DFT results

Crystal & Symmetry & Method & Result \\
\hline
Zn5Pd7Y & Imm2 & DFT-r2SCAN & unscreened Drude plasma energy 4.08 eV; unscreened plasma energy (minimum over polarisation directions) 3.99 eV; −Re(ε)/Im(ε) at a wavelength of 633 nm 0.29; αs (opaque sample) 35 %; T_lum (film thickness 10 nm) 26 %; hyperbolic window width 0.00 eV \\
SnGa4Zn3Sr2 & P-4m2 & DFT-r2SCAN & principal EFG component Vzz at the Sr site 2.34 ×10²¹ V/m²; asymmetry parameter of the electric field gradient at Sr 0.72; magnitude of the Sr quadrupole coupling constant 17.3 MHz; highest NQR transition frequency for Sr 2.76 MHz; principal EFG component Vzz at the Sn site -9.82 ×10²¹ V/m²; asymmetry parameter of the electric field gradient at Sn 0.00 \\
CuLaAs2 & Fmm2 & DFT-r2SCAN & ε′(633 nm) 12; optical dielectric constant (imaginary part, 633 nm) 14 \\
Zr5NbC6 & C2/m & DFT-r2SCAN & average Bader charge of Zr 1.99 e; average Bader charge of Nb 1.90 e; average Bader charge of C -1.98 e \\